formula & system & functional & remark & Fe partial atomic charge (Hirshfeld) [e] & least positive Hirshfeld charge on one acetylacetonato ligand [e] & most positive Hirshfeld charge on one acetylacetonato ligand [e] & integrated spin density on the Fe atom (Hirshfeld partitioning) & lowest Hirshfeld spin population on one acetylacetonato ligand & highest Hirshfeld spin population on one acetylacetonato ligand \\
\hline
gaseous Fe(acac)3⁺ & triplet, cation of: tris(acetylacetonato)iron & ωB97X-D3(BJ) & a ground state's spin is unsure & 0.46 & 0.17 & 0.19 & 1.78 & 0.05 & 0.10 \\